Computed values

H2O adsorbed on fluorinated bixbyite In2O3(111) with 10.1 F per nm², undissociated, 0.56 molecules/nm² | r2SCAN+rVV10 (remark: one of several forms of this termination; a bond of the surface opens) | d_min(O_ads-In_surf): 2.18 Å | minimum H-bond length, adsorbate O-H···F (H···acceptor distance): 1.58 Å | largest change in d(O–H) from the free to the adsorbed molecule: 0.042 Å
EtOH adsorbed on bare InP(110), coverage 0.68 per nm², intact | r2SCAN+rVV10 | d_min(O_ads-In_surf): 2.31 Å | largest change in d(C–O) from the free to the adsorbed molecule: 0.024 Å | largest change in d(O–H) from the free to the adsorbed molecule: 0.020 Å